EV93 predicts that a sheet of CoSe (two layers, turned 180°, Se over Se) has a work function φ of 3.9 eV.
rMS-RPBEl gives an ultrathin sheet of Ni3GaTe2 (two layers, turned 180°, Te over Te) a work function φ of 4.2 eV.
PBEsol+D3 gives a sheet of SnHgSe2 (two layers, parallel, Se over Sn) (remark: doubtful) a work function φ of 4.4 eV.
r2SCAN meta-GGA predicts that an ultrathin sheet of TaS2 (tantalum disulfide) (two layers, turned 180°, S over S) has a work function φ of 6.1 eV.
MS-B86bl gives an ultrathin sheet of Ni3GeTe2 (two layers, parallel, Te over Te) a work function φ of 4.1 eV.
r²SCAN+rVV10 predicts that an ultrathin sheet of ordered Sn0.5Ge0.5Te (two layers, parallel, Sn over a deeper Te) (remark: doubtful) has a work function φ of 5.0 eV.
r²SCAN+D3(BJ) gives an ultrathin sheet of Ti2PSe2 (two layers, parallel, Se over Se) a work function φ of 5.4 eV.
DFT-LDA gives an ultrathin sheet of WSTe (two layers, turned 180°, S over Te) (remark: doubtful) a work function φ of 3.1 eV.
r²SCAN+rVV10 predicts that an ultrathin sheet of Co2AsTe2 (two layers, turned 180°, Te over Co) has a work function φ of 4.8 eV.
SG4 predicts that a sheet of HfBiTe (two layers, parallel, Te over Te) (remark: doubtful) has a work function φ of 4.5 eV.
r²SCAN-L gives an ultrathin sheet of InGaSSe2 (two layers, parallel, Se over In) (remark: doubtful: the k-mesh, or the interpolation on it, may be too coarse) a work function φ of 4.0 eV.
DFT-LDA predicts that an ultrathin sheet of GeSb2Se4 (two layers, parallel, Se over a deeper Se) (remark: doubtful: the k-mesh, or the interpolation on it, may be too coarse) has a work function φ of 5.7 eV.
DFT-LDA predicts that an ultrathin sheet of NiTe (nickel(II) telluride) (remark: doubtful) has a work function φ of 4.8 eV.
r²SCAN+rVV10 gives an ultrathin sheet of SnZnS2 (two layers, parallel, S over a hollow) (remark: doubtful) a work function φ of 3.3 eV.